DFT results

## MgIn2 (space group Cmmm)
optB88-vdW results
theoretical band gap: 0.00 eV